Simulation summary

| Compound | Functional | Remark | Band offset VBM(NdNbO$_{4}$) − VBM(Si) [eV] | Band offset CBM(NdNbO$_{4}$) − CBM(Si) [eV] |
|---|---|---|---|---|
| C2/c NdNbO4(010) on Fd-3m Si(110), fit 4 | r²SCAN+rVV10 with HSE06 band edges | 4f levels left out | -3.72 | 0.353 |